First-principles data

crystal & symmetry & system & theory & remark & result \\
\hline
4H-SiC & P6$_{3}$mc, no. 186 & B replacing Si (BSi), lowest-energy configuration for each charge state & HSEsol & not checked against measurements & ΔV$_{rel}$ (q = -1, E$_{F}$ = E$_{V}$) -6.2 Å3; defect relaxation volume in charge state -1 at E$_{F}$ = E$_{CBM}$ -6.5 Å3; slope of defect formation energy vs. (001) biaxial tensile strain, charge state -1, Fermi level at VBM 202 meV/%; linear coefficient of E$_{f}$(ε) for uniaxial stress in the [100] direction, ε > 0 in tension, charge state -1, ε$_{F}$ at the VBM 79 meV/% \\
TiSi$_{2}$ & Fddd, no. 70 & antisite disorder, degree of long-range order η = 0.74, 1 for perfect order, 0 for a random alloy, no lattice vibrations, isotropic average & r²SCAN + Kubo-Greenwood on PBEsol geometries & not checked against measurements & ρ$_{res}$ 155 μΩ·cm \\